Computed values

Zr3AlN2 (P63/mmc), Nb substituting for Zr (6-fold site), 1 in 24 by r2SCAN => lattice constant a 3.219 Å, lattice constant c 19.81 Å, mean distance from the doped site to its 6 nearest neighbours 2.245 Å, change in volume per atom -0.498 %
RbFeMo2O8 (P-3), (10-10) surface, 4.9 Å film by r2SCAN (remark: not the ground state) => largest spin moment on one atom 3.996 μB